Simulation summary

1. Ca2SrF6 (No. 164): PBEsol formation energy per atom -3.95 eV per atom
2. ZrHf2GeO8 (No. 115): PBE (remark: doubtful: it includes the strain energy of another functional's geometry) formation energy per atom -2.89 eV per atom
3. SbAlP2 (P-4m2): revPBE electronic DOS in a window of about ±0.2 eV centered on the Fermi energy 0.355 states/eV per atom, average electron speed at the Fermi level 5.041 10⁵ m/s
4. VGaO4 (No. 65): PET-OMat-S (machine-learned potential) mean atomic volume 10.3 Å^3/atom